Simulation summary

r2SCAN run on YSc (Cm, #8) finished: Y 4d PDOS at EF (states/eV/Y atom) = 0.62, Sc 3d PDOS at EF (states/eV/Sc atom) = 0.78
r2SCAN run on LaMgSn2 (P4/mmm, #123) finished: La 5d PDOS at EF (states/eV/La atom) = 0.66, La 4f PDOS at EF (states/eV/La atom) = 0.17, Sn 5s PDOS at EF (states/eV/Sn atom) = 0.065, Sn 5p PDOS at EF (states/eV/Sn atom) = 0.50
r2SCAN run on ScHfRu (Amm2, #38) finished: Sc 3d PDOS at EF (states/eV/Sc atom) = 0.56, Hf 5d PDOS at EF (states/eV/Hf atom) = 0.69, Ru 4d PDOS at EF (states/eV/Ru atom) = 0.24
r2SCAN run on YCo4Si2 (P42/mnm, #136) finished: Y 4d PDOS at EF (states/eV/Y atom) = 0.42, Co 3d PDOS at EF (states/eV/Co atom) = 0.87, Si 3p PDOS at EF (states/eV/Si atom) = 0.28
r2SCAN run on CaRhAs2 (Cmcm, #63) finished: Ca 3d PDOS at EF (states/eV/Ca atom) = 0.18, Rh 4d PDOS at EF (states/eV/Rh atom) = 0.48, As 4s PDOS at EF (states/eV/As atom) = 0.040, As 4p PDOS at EF (states/eV/As atom) = 0.29
r2SCAN run on TiNi (Pnma, #62) finished: Ti 3d PDOS at EF (states/eV/Ti atom) = 0.69, Ni 3d PDOS at EF (states/eV/Ni atom) = 0.23
r2SCAN run on Eu2Au2Sn5 (P21/m) finished: Eu 5d PDOS at EF (states/eV/Eu atom) = 0.34, Eu 4f PDOS at EF (states/eV/Eu atom) = 0.53, Au 5d PDOS at EF (states/eV/Au atom) = 0.078, Sn 5s PDOS at EF (states/eV/Sn atom) = 0.061, Sn 5p PDOS at EF (states/eV/Sn atom) = 0.32
r2SCAN run on Y3Ni2Pd (P4/mmm, #123) finished: Y 4d PDOS at EF (states/eV/Y atom) = 0.61, Ni 3d PDOS at EF (states/eV/Ni atom) = 0.50, Pd 4d PDOS at EF (states/eV/Pd atom) = 0.16
r2SCAN run on CaAl3Ge (I4mm, #107) finished: Ca 3d PDOS at EF (states/eV/Ca atom) = 0.54, Al 3p PDOS at EF (states/eV/Al atom) = 0.29, Ge 4s PDOS at EF (states/eV/Ge atom) = 0.20, Ge 4p PDOS at EF (states/eV/Ge atom) = 0.30
r2SCAN run on SrPd3Zn9 (C2/m, #12) finished: Sr 4d PDOS at EF (states/eV/Sr atom) = 0.75, Pd 4d PDOS at EF (states/eV/Pd atom) = 0.20, Zn 3d PDOS at EF (states/eV/Zn atom) = 0.008
r2SCAN run on Pd4CuGaAs (P4/mmm, #123) finished: Pd 4d PDOS at EF (states/eV/Pd atom) = 0.27, Cu 3d PDOS at EF (states/eV/Cu atom) = 0.11, Ga 4s PDOS at EF (states/eV/Ga atom) = 0.049, Ga 4p PDOS at EF (states/eV/Ga atom) = 0.52, As 4s PDOS at EF (states/eV/As atom) = 0.079, As 4p PDOS at EF (states/eV/As atom) = 0.49
r2SCAN run on MgTa4Pt5 (P4/mmm, #123) finished: Ta 5d PDOS at EF (states/eV/Ta atom) = 0.60, Pt 5d PDOS at EF (states/eV/Pt atom) = 0.22
r2SCAN run on Sc2MgZr5 (Amm2, #38) finished: Sc 3d PDOS at EF (states/eV/Sc atom) = 0.96, Zr 4d PDOS at EF (states/eV/Zr atom) = 1.26
r2SCAN run on La2Fe3IrGe4 (P-4m2, #115) finished: La 5d PDOS at EF (states/eV/La atom) = 0.34, La 4f PDOS at EF (states/eV/La atom) = 0.052, Fe 3d PDOS at EF (states/eV/Fe atom) = 0.65, Ir 5d PDOS at EF (states/eV/Ir atom) = 0.40, Ge 4s PDOS at EF (states/eV/Ge atom) = 0.023, Ge 4p PDOS at EF (states/eV/Ge atom) = 0.11
r2SCAN run on ZrVAl6 (P4/mmm) finished: Zr 4d PDOS at EF (states/eV/Zr atom) = 0.56, V 3d PDOS at EF (states/eV/V atom) = 0.92, Al 3p PDOS at EF (states/eV/Al atom) = 0.074
r2SCAN run on Sr2Pd4In3Sb (P-4m2, #115) finished: Sr 4d PDOS at EF (states/eV/Sr atom) = 0.32, Pd 4d PDOS at EF (states/eV/Pd atom) = 0.18, In 5s PDOS at EF (states/eV/In atom) = 0.078, In 5p PDOS at EF (states/eV/In atom) = 0.47, Sb 5s PDOS at EF (states/eV/Sb atom) = 0.047, Sb 5p PDOS at EF (states/eV/Sb atom) = 0.32
r²SCAN+rVV10 run on In3Sb (P63/mmc) finished: In 5s PDOS at EF (states/eV/In atom) = 0.088, In 5p PDOS at EF (states/eV/In atom) = 0.16, Sb 5s PDOS at EF (states/eV/Sb atom) = 0.045, Sb 5p PDOS at EF (states/eV/Sb atom) = 0.31
r2SCAN run on Y4RhAl3 (Pmm2, #25) finished: Y 4d PDOS at EF (states/eV/Y atom) = 0.89, Rh 4d PDOS at EF (states/eV/Rh atom) = 0.37, Al 3p PDOS at EF (states/eV/Al atom) = 0.44
r2SCAN run on La4NiSn3 (Pmm2) finished: La 5d PDOS at EF (states/eV/La atom) = 0.85, La 4f PDOS at EF (states/eV/La atom) = 0.083, Ni 3d PDOS at EF (states/eV/Ni atom) = 0.48, Sn 5s PDOS at EF (states/eV/Sn atom) = 0.018, Sn 5p PDOS at EF (states/eV/Sn atom) = 0.37
r2SCAN run on LaRh6GeAs3 (P-6m2, #187) finished: La 5d PDOS at EF (states/eV/La atom) = 0.32, La 4f PDOS at EF (states/eV/La atom) = 0.049, Rh 4d PDOS at EF (states/eV/Rh atom) = 0.63, Ge 4s PDOS at EF (states/eV/Ge atom) = 0.014, Ge 4p PDOS at EF (states/eV/Ge atom) = 0.17, As 4s PDOS at EF (states/eV/As atom) = 0.032
r2SCAN run on LaMn4Sn6 (I-42m, #121) finished: La 5d PDOS at EF (states/eV/La atom) = 0.86, La 4f PDOS at EF (states/eV/La atom) = 0.17, Mn 3d PDOS at EF (states/eV/Mn atom) = 0.82, Sn 5s PDOS at EF (states/eV/Sn atom) = 0.051, Sn 5p PDOS at EF (states/eV/Sn atom) = 0.38
r²SCAN+rVV10 run on Fr2U3S6 (C2/m, #12) finished: U 6d PDOS at EF (states/eV/U atom) = 0.14, U 5f PDOS at EF (states/eV/U atom) = 0.96, S 3p PDOS at EF (states/eV/S atom) = 0.053
r2SCAN run on Sc6Pt2S (P21/c) finished: Sc 3d PDOS at EF (states/eV/Sc atom) = 0.97, Pt 5d PDOS at EF (states/eV/Pt atom) = 0.14, S 3p PDOS at EF (states/eV/S atom) = 0.042
r2SCAN run on SrHgCd (P-6m2, #187) finished: Sr 4d PDOS at EF (states/eV/Sr atom) = 0.86, Hg 5d PDOS at EF (states/eV/Hg atom) = 0.011, Cd 4d PDOS at EF (states/eV/Cd atom) = 0.005